DFT (r2SCAN) run on NpAsTe (P4/nmm), +3% uniaxial strain along [001] finished: volume = 26.0 Å³/atom
DFT (LDA) run on InGa3As2Sb2 (Pmm2, orthorhombic) finished: volume = 26.6 Å³/atom
HISS run on NiAgPd2In2 (P3m1, trigonal), -1% biaxial strain in the (11-20) plane finished: volume = 16.0 Å³/atom
PET-OMat-S (machine-learned potential) run on Y2Pt2In (Immm) finished: volume = 22.3 Å³/atom